First-principles data

Task: estimate the DFT-HSE06 result for titania (TiO2) (space group #139).
Answer: net magnetic moment μ 0.0 μB per atom

Q: What does DFT-r2SCAN give for Gd3CuO6 (1-10) (space group #2)?
A: The ionization potential is 5.8 eV.

Task: estimate the DFT-r2SCAN result for anatase-type stannic oxide (101).
Answer: ionization potential 7.8 eV
Experimentally, SnO2 (P42/mnm) has an ionisation energy of 7.9 eV.

Task: estimate the DFT-HSE06 result for PbIn16Se7S16 (space group #5).
Answer: calculated band gap with SOC 1.78 eV, density 4.09 g cm⁻³ and ΔE vs. competing phases 54 meV per atom

Q: What does DFT-r2SCAN give for MnCo (space group #123)?
A: The enthalpy of formation is -0.1 eV per atom.

Task: estimate the DFT-r2SCAN result for Sn2GeO6 (110) (space group #136).
Answer: E_surf 1.2 J/m²

Q: What does r2SCAN+rVV10 give for the (111) surface of InI (space group Cmcm)?
A: The E_surf is 0.2 J/m².

Q: What does DFT-HSE06 give for SrAuO2 (space group #12)?
A: The calculated band gap is 2.9 eV.

Task: estimate the r2SCAN+U+rVV10 result for Mn2Ti2F15 (space group #5).
Answer: enthalpy of formation -3.1 eV per atom

Task: estimate the DFT-r2SCAN result for CsPd3GeSi (space group P-6m2).
Answer: mean atomic volume 20 A^3/atom

Task: estimate the DFT-r2SCAN result for LaMgSiO4F (space group #15).
Answer: incompressibility 125 GPa

Task: estimate the DFT-r2SCAN result for CaTh4(AsO4)6 (space group P1).
Answer: density 5.61 g cm⁻³, ΔE vs. competing phases 3 meV per atom and atomisation energy per atom 5.66 eV per atom